First-principles data

## gas-phase dissociative electron attachment e⁻ + GaCl(NEt2) → Ga(NEt2) + Cl⁻
PBE0-D3(BJ)//ωB97X-D3(BJ) results
remark: not checked against measurements
0 K thermochemical limit for the reaction: -0.97 eV

## isolated Cu atom dissolved in compacted a-SiO2, in charge state +2, EF = (E_VBM + E_CBM)/2, averaged over the most favourable site per cell
HSE06 on r2SCAN geometries results
remark: not checked against measurements; the glass is a bond-switching model
E_sol (ref. free Cu atom): 0.74 eV